Task: estimate the r2SCAN result for nitrogen diffusing interstitially in o-HfO2 (Pca21, No. 29) (path: the lowest for long-range travel along one line, charge -3) (remark: depends on the cell's size; a rival form or path lies close; not checked against measurements).
Answer: migration energy Em at ΔV/V0 = -1.5% (hydrostatic) 1.333 eV, migration energy Em at ΔV/V0 = +1.5% (hydrostatic) 1.441 eV, migration barrier Em, uniaxially stressed along [100] to -1% strain 1.315 eV and migration barrier Em, uniaxially stressed along [100] to +1% strain 1.462 eV